DFT results

bare Ir(111) surface, band of the bend of IrH bonded to 9 Ir (the higher in wavenumber of 2 such; one mode per cell) at the reacting site before the step Me* + H* → CH4 (earlier: CH4 dissociates at a bond to H), A_cell = 1.0 nm² by rev-vdW-DF2 (remark: not checked against measurements) → infrared intensity I_⊥ (per cell, field perpendicular to the surface plane) 0.1 km/mol
an O vacancy with added N near the interface of amorphous La2O3 on amorphous SiO2, 1.8 Å into the amorphous La2O3 from interface 1 by TASK (remark: one site in one model; a metastable level in HSE06; the same calculation in HSE06 missed its lab check) → (0/-1) charge transition level above the a-La₂O₃ VBM 1.29 eV
pristine (1̄11) facet of m-HfO₂, surface Hf atom (bonded to 6 O, and to N of the adsorbate; 0.9 Å below the adsorbate-free surface's top heavy atom; one of 3 alike) beside the adsorbed product of the step Sn(NMe2)4 → Sn(NMe2)3* + NMe2*, 0.76 nm⁻² coverage by HSE06 ΔSCF on r2SCAN+rVV10 geometries (remark: its lab check passed, but had no case like this; the product may have lower forms; less sure for a transition metal in a compound) → ΔE_B(Hf 4f7/2) relative to the substrate line 0.06 eV
wurtzite CdS, space group P6₃mc (No. 186), doped with Br at 1.39% of the S sites (2.8×10^20 cm^-3), regular array of uncharged dopant atoms, r2SCAN+rVV10-optimized cell of the undoped host, spin-orbit effects omitted by r2SCAN (remark: not checked against measurements) → electron–dopant scattering potential (rms matrix element × cell volume) for states 0.31 Å⁻¹ apart and 0.46 eV from the band edge 130 eV Å³
amorphous In-Ga-Zn oxide (In:Ga:Zn = 1:4:1), O atom (bonded to 2 Ga and 2 Zn; to 1 Ga and 2 Zn without the defect; 3.75 Å from the defect) at an O vacancy holding one H (charge +1; as H on metal; the missing O was bonded to 1 In, 1 Ga and 1 Zn; nearest metals Ga at 2.1 Å, Zn at 2.1 Å, In at 2.7 Å, Ga at 2.7 Å and Zn at 3.1 Å) by LAK on r2SCAN geometries (remark: such values missed their lab check; a learned potential made the glass; the sign means little, as η is near 1) → C_Q(¹⁷O) -2.84 MHz
baddeleyite (zirconium(IV) oxide), La dopant on a Zr site complexed with a Nb dopant on a Zr site, charge +1, spin 1/2, about C1 symmetry, nucleus: Zr with 7 O at 2.03 to 2.51 Å, 2.51 Å from the atom with the most spin by DD-PBE0 on HSE06 geometries (remark: a lower, rearranged state exists) → C_Q(⁹¹Zr) 28.2 MHz, spin-up minus spin-down electron count in the atom's Voronoi cell -0.015 electrons
hexafluorobutadiene adsorbed on fluorinated bixbyite Y2O3(111), with 3.1 bridging F per nm², coverage 0.52 per nm², reacted: split into C4F4 (on O and Y) and 2 × F (on Y), 2 C-F bonds opened by ωB97M-V//r2SCAN+rVV10 (remark: not checked against measurements; other products may be lower) → reactive adsorption energy relative to the gas-phase molecule (negative = exothermic) -3.66 eV
the reaction Rh(MeCp)(chd)* → Rh(chd)* + (MeCp)* on Rh(100), chd: 1,3-cyclohexadiene by harmonic transition-state theory on r2SCAN+rVV10//rev-vdW-DF2 (remark: the same calculation in rev-vdW-DF2 missed its lab check on barriers; an adsorbed state has a lower form, perhaps behind a barrier; the path may rise further; only an estimate, as no saddle converged) → decadic logarithm of the forward rate coefficient in s⁻¹ at 200 °C 9.7, decadic logarithm of the forward rate coefficient in s⁻¹ at 300 °C 10.1, decadic logarithm of the forward rate coefficient in s⁻¹ at 400 °C 10.4